First-principles data

Compound & Case & Functional & Remark & d$_{min}$(H_ads-O_surf) [Å] \\
\hline
atomic H adsorbed on bare wurtzite ZnO(10-10) & at an adsorbate coverage of 0.75 per square nanometre & r2SCAN+rVV10 & a self-trapped state could be lower; the gap nearly closes, so it's sensitive to the cell and method & 0.96 \\
atomic H adsorbed on TiN(111), with a full layer of O in the places of the next N, and H on one O in three & coverage 1.08 per nm² & rev-vdW-DF2 & an idealized termination; at best metastable, as a reacted form is lower in r2SCAN+rVV10 & 0.97 \\